Simulation summary

Formula; Symmetry; Method; Atomic volume [Å³ per atom]
phenacite-type Ge3N4; -; PBE+D3; 12.7
TlAlPAs; P3m1, #156; PBEsol; 24.8